Computed values

intermetallic MnCo2Pb [Fm-3m], -0.75% [001] uniaxial strain | MS-B86bl | net magnetization 1.33 μB per atom
barium manganese oxide (BaMn3O6) [C2/m] | PBE+U | net magnetization 1.10 μB per atom
barium scandium titanium oxide (BaScTi2O6) [P4/mmm] | r2SCAN meta-GGA | net magnetization 0.05 μB per atom
silver iron tin selenide (AgFeSnSe4) [Imma] | r2SCAN meta-GGA | net magnetization 0.14 μB per atom
Si2HfVN4 [R3m] | DFT (PBEsol) | net magnetization 0.09 μB per atom
intermetallic CrRhPd6 [P4/mmm] | MS-PBEl (remark: doubtful) | net magnetization 0.00 μB per atom
intermetallic CoPt2Ni5 [I4/mmm], +1.5% [001] uniaxial strain | DFT (PBEsol) | net magnetization 0.69 μB per atom
intermetallic MnCo2Zn [R-3m] | DFT (PBEsol) (remark: not the ground state; doubtful) | net magnetization 0.00 μB per atom
L12 Fe3Ga, +1% [110] uniaxial strain | SCAN | net magnetization 1.82 μB per atom
CoPd5 [Cmmm] | DFT-LDA | net magnetization 0.58 μB per atom
Pb4MnSe2Te3 [I4mm], -1.2% biaxial strain parallel to (001) | DFT (PBEsol) (remark: not the ground state) | net magnetization 0.50 μB per atom
K2MnCl4Br2 [I4/mmm], ε = +2.4% along [001], all other strain components zero | DFT (PBEsol) | net magnetization 0.33 μB per atom
intermetallic V2FeNi5 [Cmmm], in the unit cell of V2FePt5 | DFT (PBEsol) (remark: doubtful) | net magnetization 0.19 μB per atom
intermetallic MoPt3 [Pm-3m], -0.75% biaxial strain parallel to (001) | AM05 | net magnetization 0.29 μB per atom
rhombohedral lanthanum ferrite, +2% [11-20] uniaxial strain | DFT-LDA (remark: doubtful: the cells may differ in a second way, such as a distortion that only some of them made, so their differences needn't come from the stated change) | net magnetization 0.80 μB per atom; vs experimental value: unstrained LaFeO3 (orthorhombic perovskite, Pnma): saturation moment per atom 0.0088 μB (single crystal, in a saturating field, weak ferromagnetic moment of canted antiferromagnet, bulk)
barium strontium iridium oxide (Ba2SrIrO6) [Fm-3m] | vdW-DF-cx | net magnetization 0.26 μB per atom
TaMo3Se6Te2 [P3m1] | rev-vdW-DF2 | net magnetization 0.03 μB per atom
intermetallic NbCo2 [P63/mmc], -1.6% biaxial strain parallel to (0001) | HSE06 hybrid DFT (remark: doubtful) | net magnetization 1.41 μB per atom
rhenium hexachloride [P-31m], ε_biax = +2% in the (0001) plane, all other strains zero | r2SCAN+rVV10 | net magnetization 0.14 μB per atom
Mn3GeTe4 [I-42m], in the unit cell of Cu3GeTe4 | HSE06 hybrid DFT | net magnetization 1.77 μB per atom
strontium palladium manganese germanide (SrPdMnGe2) [I-4m2] | DFT (PBEsol) | net magnetization 0.62 μB per atom
Mn3Sn [P63/mmc], at 6 GPa | rVV10 | net magnetization 1.23 μB per atom
Pb2FeTaO6 [P4/mmm] | HSE06 hybrid DFT (remark: not the ground state) | net magnetization 0.50 μB per atom
dysprosium iron boride (DyFe3B2) [P6/mmm] | DFT (PBEsol) | net magnetization 1.21 μB per atom